At the SCAN level, CsK2Cl3 in P-3m1 (remark: doubtful: it includes the strain energy of another functional's geometry) shows a ΔHf of -2.2 eV atom⁻¹. According to MACE-MPA-0 (machine-learned potential), ordered AlP0.25As0.25Sb0.5 in I-42m has a ΔHf of -0.3 eV atom⁻¹. According to BEEF-vdW, LaMoO4 in I41/a has a largest on-site spin moment of 0.741 μB. At the vdW-DF-C09 level, ordered Mg0.5Zn0.5S0.5Se0.5 in R3m shows a theoretical Eg of 1.8 eV. At the r2SCAN meta-GGA level, Ba2Al2O5 in P4/mmm (at 10 GPa) shows a cell volume per atom of 13 A^3/atom. At the HSE06 hybrid DFT level, the Pt-Cu-Al compound Pt2Cu3Al5 in P4/mmm (uniaxial [110] strain of +2.4%) shows a density of states within about 0.2 eV of the Fermi energy of 0.211 states/eV per atom. According to SevenNet-l3i5 (machine-learned potential), BaCaSn2O6 in R32 (remark: without LO-TO splitting) has a highest optical phonon frequency at Γ of 693 cm-1. According to GGA-PBEsol, Fe5B2Si in I4/mcm (at p = 12 GPa) has a cell volume per atom of 9 A^3/atom. According to MACE-MPA-0 (machine-learned potential), RuLaNaCsO6 in F-43m has a min. optical phonon freq. at Γ (imag. as negative) of -68.27 cm-1. At the rVV10 level, C10H10Cl2CdN6O2 in P-1 shows a min. optical phonon freq. at Γ (imag. as negative) of 25.21 cm-1. According to GGA-PBEsol, the gold nickel oxide AuNiO2 in C2/c (remark: doubtful) has a cell volume per atom of 11 A^3/atom. At the MACE-MPA-0 (machine-learned potential) level, the Hf-Fe-Pb compound Hf2FePb in Cmcm shows a min. optical phonon freq. at Γ (imag. as negative) of 34.76 cm-1. According to r2SCAN meta-GGA, the vanadium niobium oxide VNbO4 in C2/c has a shortest V–X distance (X any atom) of 1.930 Å. According to EAM (force field), Co2NiAl5 in I4mm (-2.4% uniaxial strain along [100]) has a cell volume per atom of 12 A^3/atom. At the HSE06 hybrid DFT level, the potassium rhodium fluoride KRhF6 in R-3 shows a largest on-site spin moment of 1.356 μB. At the GGA-PBEsol level, Hg3AsCl2Br in Pm shows a volumetric mass density of 6.498 g/cm³, a unit-cell edge length a of 6.923 Å, a lattice constant b of 4.568 Å, a unit cell dimension c of 6.933 Å, a lattice parameter β (conventional cell) of 105.3 deg and an average distance from the Hg site to its 4 nearest neighbors of 2.707 Å. At the GGA-PBEsol level, an ultrathin sheet of Si5P shows an average nearest-neighbor distance ⟨dNN⟩ of 2.372 Å, an out-of-plane distance between the outermost atoms of 3.360 Å, a unit-cell edge length a of 3.487 Å, a lattice constant b of 10.38 Å and an average distance from the Si site to its 3 nearest neighbors of 2.441 Å. At the SevenNet-0 (machine-learned potential) level, the Nb-Ga-Pb compound Nb6GaPb in Pm-3 (remark: without LO-TO splitting) shows a highest optical phonon frequency at Γ of 176 cm-1. At the HISS level, the scandium germanide ScGe2 in Cmcm (-1.6% biaxial strain parallel to (001)) shows a cell volume per atom of 18 A^3/atom. According to r²SCAN+D3(BJ), C10H4Cl5NO2S in P-1 (uniaxial [001] strain of -1%) has a longest S–X distance (X = first-shell neighbor) of 1.775 Å and a mean ε_trans of 0.405 %. According to evGW@r²SCAN, AlSiTaO6 in P4_2nm has a theoretical Eg of 5.1 eV. According to PBEsol+DMFT, Mn2FeNi3 in P4/mmm has a largest paramagnetic-state d-shell local moment at long times of 2.304 μB and a max. instantaneous d moment of 2.866 μB. At the r2SCAN meta-GGA level, the bismuth tungsten oxide Bi2WO6 in C2/m (uniaxial [010] strain of -3%) shows a conduction-band effective mass of 1.22 mₑ. According to r²SCAN+D3(BJ), PdS2Br6 in P-1 (in the PdSe2Br6 lattice) has a compression modulus of 8 GPa.